Computed values

According to PBEsol ΔSCF on r2SCAN+rVV10 geometries, a surface Hf atom (bonded to 4 O and 2 F, and to N of the adsorbate; 3.3 Å below the adsorbate-free surface's top heavy atom) beside intact adsorbed N2H4 on amorphous HfO2 bearing 6.7 fluorine atoms per square nanometer (coverage 0.84 × 10¹⁴ cm⁻²) (remark: its lab check passed, but had no case like this; one small patch, and a learned potential made the glass; the surface is metastable, as it has a lower form; its calibration, in a metal, may not carry over; a bond of the surface opens; less sure for a transition metal in a compound) has a core-level Hf 4f7/2 binding energy (from the vacuum level of the adsorbate-free surface, calibrated to one measured line) of 22.23 eV.